Computed values

r2SCAN gives Sn6S2PoTe3 in No. 12 (+2.25% [010] uniaxial strain) a longest distance from Po to its first shell of neighbours of 3.209 Å.